DFT results

formula  symmetry  case  theory  result
ordered Sr0.75Ca0.25F2  Pm-3m, no. 221  -  PBEsol  highest zone-centre vibration of the computed cell 364.7 cm⁻¹; energy of mixing from CaF2 and SrF2 in the Fm-3m structure 10.29 meV/atom
VNbO5  P21/m, no. 11  -  rVV10  energy of formation -2.59 eV per atom
Al5Ti2  C2/m, no. 12  -  PBEsol  resistivity at 300 K 35.6 μΩ cm
LiC2O2  C2/m, no. 12  under biaxial strain of +1% in the (010) plane  r2SCAN  energy relative to the unstrained cell 0.719 meV/atom; mean in-plane stress, positive in tension 1.031 GPa